Simulation summary

[r²SCAN+D3(BJ)] LiBi4Sb3O14 [C2/c]: electron effective mass m* = 0.61 m_e
[WC] Pt2In [I4/mmm], P = 15 GPa (remark: doubtful: it includes the strain energy of another functional's geometry): H − H(P63/mmc) = 47.96 meV/atom
[HSE06] V2MnPd9 [P4/mmm]: electronic density of states near the Fermi level (within about 0.4 eV) = 0.581 states/eV per atom, spin polarization ratio near the Fermi energy = 2.41 %, largest single-site spin moment (m_max) = 4.537 μB
[PBEsol] Ga7NP6 [R3m]: theoretical energy gap = 0.00 eV